DFT results

r²SCAN run on Mg₂Pb (Fm-3m, cubic), +3% uniaxial deformation along [001] (remark: doubtful: the gap is so narrow that the bands may be crossed or inverted) finished: computed direct gap E_g,dir = 0.484 eV
PBEsol0 run on TiO2 (P42/nmc) finished: computed direct gap E_g,dir = 4.764 eV; vs experiment: TiO2 (anatase, I41/amd): smallest direct gap = 3.5 eV
GLLB-SC run on ordered W₀.₅Mo₀.₅S₁.₇₅Se₀.₂₅ (Pm, monoclinic), -3% [010] uniaxial strain, lateral dimensions fixed finished: computed direct gap E_g,dir = 1.629 eV
HSE06+D3(BJ)-ATM run on SrAl₂TiO₆ (P4/mmm, tetragonal), cell parameters taken from SrAl₂ZrO₆ finished: computed direct gap E_g,dir = 1.712 eV
PBE+D3 run on HP3-SiS₂ finished: computed direct gap E_g,dir = 3.163 eV
vdW-DF-C09 run on La₂YAl₃O₉ (P-3m1, trigonal) finished: computed direct gap E_g,dir = 3.423 eV
mBJ run on ordered PbZr₀.₅Ti₀.₅O₃ (R3m, rhombohedral), +1% (0001) biaxial strain finished: computed direct gap E_g,dir = 3.342 eV
HSE06 run on α-WO₃ (P4/nmm, tetragonal) finished: computed direct gap E_g,dir = 1.702 eV; vs experiment: WO3 (P21/c): smallest direct gap = 3.5 eV (direct optical gap, photoelectrochemical)